Simulation summary

According to r2SCAN, YTc2 [P41212] has a net magnetization of 0.0 μB per atom.

According to HSE06, Ag2CdTiS4 [#31] has a highest zone-centre vibrational wavenumber from HSE06, excluding the LO shift of 428 cm^-1, a HSE06 I_IR of the most intense line of 888 km/mol per formula unit, a volume-normalized sum of all IR mode intensities calculated with HSE06 of 15.84 km/mol per Å³ and a strongest IR line intensity normalized to the sum of all IR intensities, calculated with HSE06 of 30 %.

At the Boltzmann equation in r²SCAN, with Se's mass set to 32.1 level, zinc-blende MgSe [#216] (temperature: 300, grain: 20, mass of: Se, mass: 32.1) shows an average lattice thermal conductivity at 300 K (BTE, r2SCAN) with the atomic mass of one element changed of 30.88 W m⁻¹ K⁻¹, a largest eigenvalue of κ_lat (r2SCAN, phonon BTE, T = 300 K, one element's mass altered) of 30.88 W m⁻¹ K⁻¹, a minimum over directions of the lattice thermal conductivity κ_l at 300 K from r2SCAN Boltzmann transport with mass substitution on one element of 30.88 W m⁻¹ K⁻¹, a ratio of maximum to minimum directional lattice thermal conductivity at 300 K from the Boltzmann transport equation with r2SCAN and an altered atomic mass for one element of 1.00, an orientationally averaged lattice thermal conductivity κ_l at 300 K with monoisotopic elements and mass substitution on one species (Peierls–Boltzmann equation, r2SCAN) of 32.89 W m⁻¹ K⁻¹ and a mean fractional linewidth ⟨Γ/ω⟩ at T = 300 K from the phonon BTE (r2SCAN, one element assigned a different mass) of 0.78 %.

According to r2SCAN, C38-type MnAlGe has a density of 5.76 g cm⁻³, a formation energy with respect to competing phases of 20 meV/atom, a cohesive energy of the solid of 3.76 eV/atom and a DOS at the Fermi level of 0.31 per eV per atom. When it is measured, the density is 5.65 g/cm³ (tetragonal).

According to a learned potential, on a structure that the potential relaxed and DFT didn't, Sr2LuTaS6 [#14] has a V_MLIP (MLIP-relaxed geometry, not DFT-relaxed) of 22.21 A^3/atom, an E_f (MLIP energy and geometry, not DFT-relaxed) of -1.962 eV/atom and an energy relative to competing phases from a machine-learning potential, on a geometry optimized with the potential but not with DFT of 24 meV/atom.

At the the Bethe-Salpeter equation (on r²SCAN's bands) level, Ca2HBr2F [#115] shows a BSE binding energy of the lowest singlet exciton of 0.687 eV, an energy separation from S_1 to the first bright excitonic state of 0.000 meV, an offset above S_1 of the lowest singlet exciton that is not optically dark of 0.000 meV, a first bright exciton's total oscillator strength of 3.80 per nm³, an oscillator strength of the first bright exciton along its strongest polarization direction of 11.4 per nm³ and an E(S_1) − E(T_1) of 378.4 meV.

According to DD-r²SCANH with spin-orbit coupling, LiAg2SbS4 [#121] has a calculated band gap of 1.9 eV.

According to r²SCAN+rVV10, BaSrTi2O6 [#160] has a density of 5.61 g cm⁻³, a formation energy with respect to competing phases of 9 meV/atom and a cohesive energy of the solid of 6.61 eV/atom.

At the r2SCAN level, V2NH [#166] (spin-orbit: if heavy) shows a ρ_ph(300 K) along the best-conducting direction (r2SCAN, SOC-corrected where applicable) of 19.33 μΩ·cm, a ratio of worst-direction to best-direction resistivity in r2SCAN, after any SOC correction of 1.21, a r2SCAN Ziman electron-phonon resistivity at 77 K, SOC-corrected where applicable of 1.43 μΩ·cm, a temperature coefficient of resistivity (TCR) due to electron-phonon scattering at 300 K of 0.452 % per K, a τ_Drude (300 K, r2SCAN, SOC-corrected where applicable) of 11.9 fs and a r2SCAN plasma energy including any spin-orbit correction of 4.48 eV.

According to r2SCAN, a (0001)-oriented surface of ZrTiB4 [#191] has a γ_surf of 4.0 J/m2.

At the G₀W₀@PBEsol level, Cu2Au [Cmmm] (start: PBEsol) shows an inelastic lifetime τ of 2 eV electrons from PBEsol-based G0W0 of 15.1 fs, an electron λ_inel (2 eV, G₀W₀ on PBEsol) of 19.6 nm, a G0W0/PBEsol hot-hole lifetime at 2 eV of 15.4 fs, a hole λ_inel (2 eV, G₀W₀ on PBEsol) of 2.5 nm and an electron λ_inel (5 eV, G₀W₀ on PBEsol) of 3.8 nm.

According to vdW-DF3-opt2, YS2 [#129] has an enthalpy of formation of -1.9 eV/atom.

At the r2SCAN level, CaNi2Al8 [Pbam] shows a net magnetization of 0.0 μB per atom.

At the r2SCAN level, V2ZnC [P63/mmc] shows a net magnetization of 0.0 μB per atom.

At the r2SCAN level, ScSbSe2S [#62] shows a net magnetization of 0.0 μB per atom.

At the DD-RSH-CAM with spin-orbit coupling level, Cd2GeTe4 [#82] shows a calculated band gap of 1.2 eV.

According to r2SCAN, a (11-20)-oriented surface of NiTe [#160] (spin polarization neglected) has an E_vac − E_F of 4.7 eV.

At the HSE06 level, Ca3Mg6SnGeSi3 [P4mm] shows a calculated band gap of 0.0 eV.

At the PBEsol level, Hf4Ru7As6 [#229] shows a cell volume per atom of 15 A^3/atom.

At the phonons alone in r²SCAN, at 300 K level, Zr2BeBN [#160] shows an electron λ_mfp (300 K, r2SCAN) of 21.5 nm.

At the Boltzmann equation in the hybrid HSE06 level, VSe [#194] (temperature: 300) shows a phonon ⟨Γ/ω⟩ at 300 K (HSE06, BTE) of 0.59 % and a relative weight of the Wigner coherence term in κ_lat at 300 K (BTE with the HSE06 hybrid functional) of 0.74 %.

According to r2SCAN, LiPd3H4 [#55] has a bulk modulus K of 102 GPa.

At the Boltzmann equation in r²SCAN level, corundum (Al2O3) (temperature: 300) shows a κ_l,avg (300 K, phonon BTE, r2SCAN) of 36.49 W m⁻¹ K⁻¹, a lattice thermal conductivity along the least conductive direction at 300 K (BTE, r2SCAN) of 35.33 W m⁻¹ K⁻¹, a lattice thermal conductivity anisotropy ratio κ_max/κ_min at 300 K (BTE, r2SCAN) of 1.10, a r2SCAN BTE mode-averaged phonon linewidth normalized by frequency at 300 K of 0.72 % and a fraction of the phonon thermal conductivity carried by interband tunneling at 300 K (r2SCAN BTE) of 1.67 %. Experimentally, it has a thermal conductivity of 36 W/(m K) (α, 298 K, dense).

At the r²SCAN+U+rVV10 level, NbVO4 [#109] shows a net magnetization of 0.3 μB per atom.